Calculations on scandium tellurate (P321) with HSE yield a formation energy of the most stable exchange antisite pair of 2.63 eV. Calculations on Ta<sub>3</sub>C (R-3m) with r²SCAN (remark: +1.80 eV and +1.41 eV on other faces) yield a difference in adsorption energies (H minus Cl) at the r²SCAN level of 1.42 eV. With DD-r2SCANH, we obtain for low quartz (silica) a computed energy band gap of 10.52 eV. Experiment gives it a band gap of 9.0 eV (quartz, approximate). Calculations on the (112) surface of ScMo2Al4 (I4/mmm) with r²SCAN yield an E<sub>vac</sub> − E<sub>F</sub> of 4.27 eV. With band alignment in G0W0 (on r2SCAN's bands), we obtain for a SrNbO<sub>4</sub>(110) slab (P-1) an E<sub>vac</sub> − E<sub>VBM</sub> (G0W0, lowest-energy surface) of 7.23 eV and an electron affinity χ of the lowest-energy surface from G_0W_0 of 1.93 eV. With r²SCAN, we obtain for ThSn<sub>2</sub> (Cmcm) a B<sub>0</sub> of 76 GPa. Calculations on perovskite HoGaO<sub>3</sub> with r²SCAN yield a shear elastic modulus of 96 GPa and a Young's modulus (Y) of 250 GPa. With r2SCAN+U+rVV10, we obtain for ZnMnGeO4 (P4322) a largest atom-resolved magnetic moment of 4.15 μ_B, a magnetization of 0.00 T and a min(E<sub>non</sub>-FM) − E<sub>FM</sub> of -39 meV per magnetic atom. With r²SCAN, we obtain for LaCuSe2 (P21/c) an electron Fröhlich coupling constant α of 0.92, a large electron polaron binding energy of 20.9 meV, an effective mass of the large electron polaron of 0.492 m₀, a Fröhlich hole–LO-phonon coupling constant α of 0.99, a large-polaron binding energy E<sub>p</sub> (holes) of 22.7 meV and a phonon-renormalized hole mass (Fröhlich polaron) of 0.523 m₀. With HSE, we obtain for Mg<sub>3</sub>WO<sub>6</sub> (R-3) a computed energy band gap of 4.83 eV. With r²SCAN, we obtain for CaSiP2 (I-42d) a ρ of 2.50 g cm⁻³ and an E<sub>coh</sub> per atom of 4.18 eV atom⁻¹. Calculations on Al2MoO6 (P42/mnm) with r2SCANh yield a magnetization M of 0.00 μB per atom.